Calculated properties

With PBEsol, we obtain for randomly placed Ir atoms on Ru sites in Ru [P63/mmc] (25.0 per 100 lattice sites) a typical distance from Ir to the nearest Ir of 2.66 Å, a typical distance from Ir to the nearest Ru of 2.63 Å and a typical distance from Ru to the nearest Ru of 2.62 Å.